Computed values

crystal  symmetry  case  method  remark  result
amorphous ternary oxide containing indium and zinc in a mole ratio of 1 to 1  -  Zn atom (bonded to 4 O; 3.59 Å from the defect) at an O vacancy with one H 2.2 Å away (charge -1; as H on metal; the missing O was bonded to 2 In and 1 Zn; the metals nearest to the vacant site are Zn at 1.7 Å, In at 1.7 Å, In at 1.9 Å, Zn at 3.1 Å and Zn at 3.5 Å)  DFT (r2SCAN)  such values missed their lab check; a learned potential made the glass; it may ionize in a larger cell; metals trap two of the electrons, and in HSE06 such forms are almost never as stable as charge +1  ⁶⁷Zn C_Q -20.7 MHz; electric-field-gradient (EFG) asymmetry η 0.48
β-gallia  No. 12  Ca–Cl defect pair (Ca(Ga)–Cl(O)), charge +2, spin 1, on the Ga site with 4 O at a mean 1.84 Å and the O site with 3 Ga at a mean 1.91 Å, about C1 symmetry, nucleus: Ca with 6 O at 2.11 to 2.58 Å and 1 Cl at 2.60 Å, part of the defect, 2.18 Å from the atom with the most spin  hybrid DFT (HSE06)  the isotropic part lacks core polarization  Ca-43 hyperfine principal value with the smallest modulus -2.57 MHz; principal ⁴³Ca hyperfine coupling of middle magnitude -2.71 MHz; principal ⁴³Ca hyperfine coupling largest in magnitude -7.25 MHz